{"compound": "YNiGaS₄", "space_group": "#91", "method": "r2SCAN+rVV10", "net spin moment [Bohr magnetons per atom]": 0.00}
{"compound": "Ti2Ni4P3", "space_group": "P-62m", "method": "r2SCAN+rVV10", "net spin moment [Bohr magnetons per atom]": 0.00}
{"compound": "3R-CaGe₂", "method": "r2SCAN+rVV10", "net spin moment [Bohr magnetons per atom]": 0.00}
{"compound": "Ti₅Ge", "space_group": "#11", "method": "r2SCAN", "net spin moment [Bohr magnetons per atom]": 0.03}
{"compound": "TiRu₃B₂", "space_group": "#38", "method": "r2SCAN", "net spin moment [Bohr magnetons per atom]": 0.00}
{"compound": "Sn₃NbTe₅", "space_group": "#149", "method": "r2SCAN+rVV10", "net spin moment [Bohr magnetons per atom]": 0.00}
{"compound": "Pb₅HfO₈", "space_group": "#18", "method": "r2SCAN+rVV10", "net spin moment [Bohr magnetons per atom]": 0.00}
{"compound": "Cu2MgSnS4", "space_group": "I-42m", "method": "r2SCAN+rVV10", "net spin moment [Bohr magnetons per atom]": 0.00}
{"compound": "Cu₅MnSe₅", "space_group": "#119", "method": "r2SCAN+rVV10", "net spin moment [Bohr magnetons per atom]": 0.36}
{"compound": "GeSi₂P₄", "space_group": "#121", "method": "r2SCAN+rVV10", "net spin moment [Bohr magnetons per atom]": 0.00}
{"compound": "CuMnOSe", "space_group": "#59", "method": "r2SCAN", "remark": "the magnetic order is undecided", "net spin moment [Bohr magnetons per atom]": 0.00}
{"compound": "Mn₃Si₂O₁₀", "space_group": "#58", "method": "r2SCAN+U", "net spin moment [Bohr magnetons per atom]": 0.20}
{"compound": "Ba₃RuO₅", "space_group": "#130", "method": "r2SCAN", "net spin moment [Bohr magnetons per atom]": 0.00}
{"compound": "BiInO₃", "space_group": "#62", "method": "r2SCAN", "net spin moment [Bohr magnetons per atom]": 0.00}
{"compound": "NbMnFeAl", "space_group": "#216", "method": "r2SCAN", "net spin moment [Bohr magnetons per atom]": 1.25}
{"compound": "Cu₂Au₄O₃", "space_group": "#6", "method": "r2SCAN", "remark": "the magnetic order is undecided", "net spin moment [Bohr magnetons per atom]": 0.21}
{"compound": "GeB₂Se₅", "space_group": "#2", "method": "r2SCAN+rVV10", "net spin moment [Bohr magnetons per atom]": 0.00}
{"compound": "BaO", "space_group": "P-4b2", "method": "r2SCAN", "net spin moment [Bohr magnetons per atom]": 0.00}
{"compound": "VSeF₂", "space_group": "#14", "method": "r2SCAN+U+rVV10", "net spin moment [Bohr magnetons per atom]": 0.00}
{"compound": "Cr₂Mn₄GeSiC₂", "space_group": "#121", "method": "r2SCAN", "net spin moment [Bohr magnetons per atom]": 0.00}
{"compound": "Au₂SnO₄", "space_group": "#5", "method": "r2SCAN+rVV10", "net spin moment [Bohr magnetons per atom]": 0.00}
{"compound": "Sc6Os7Al8Si8", "space_group": "Fm-3m", "method": "r2SCAN", "net spin moment [Bohr magnetons per atom]": 0.00}
{"compound": "Cu₃SnO₅", "space_group": "#4", "method": "r2SCAN+rVV10", "net spin moment [Bohr magnetons per atom]": 0.00}
{"compound": "TiGe₂N₄", "space_group": "#148", "method": "r2SCAN+rVV10", "net spin moment [Bohr magnetons per atom]": 0.00}